Calculated properties

crystal; space group; theory; remark; K_0 [GPa]
Sn2Ni5MnN2; I4/mmm, tetragonal; PBEsol; -; 193
Y2ZnNi3; R-3m; PBEsol; -; 117
MgAs2P2; P21/c; PBEsol; -; 54
Ir4Nb3TaLa2; C222, orthorhombic; PBEsol; -; 164
LaCuAl; Imm2; PET-OMat-S (machine-learned potential); -; 46
Ti2BaCaO6; Amm2, orthorhombic; LDA; -; 128
Au2GeSSe2; Cmc21, orthorhombic; PET-OMat-S (machine-learned potential); doubtful: it relaxed to a cell whose proportions differ from the given one's by over 8%; 7
AlMoV4; P4/mmm, tetragonal; PET-MAD-S 1.6 (machine-learned potential); -; 154
PtLaGe3; I4mm, tetragonal; HSE12s; -; 108
Ti2Sr2Ba2Se5S3; P1, triclinic; PBEsol; -; 31
Al4CuMo3; P4/mmm, tetragonal; PBEsol; -; 175
ordered Hf1.5Ti2.5In; C2, monoclinic; PBEsol; -; 112